When Rh2AgGe [P4/mmm] is calculated with HSE, the volume is 14.5 Å³/atom.